{"formula": "ZrRuP", "sg": "Pnma", "case": "Hf substituting for Zr, 25% Hf", "xc": "r²SCAN", "lattice constant a [Å]": 6.430, "lattice constant b [Å]": 3.873, "lattice constant c [Å]": 7.312, "mean distance from the doped site to its 11 nearest neighbours [Å]": 2.849, "change in volume per atom [%]": -0.553}